## HfSi2C3 (P3m1)
HISS results
theoretical band-gap energy: 1.9 eV

## ordered W0.5Mo0.5O3 (R3m), external pressure of 8 GPa
DFT (r2SCAN) results
theoretical band-gap energy: 2.2 eV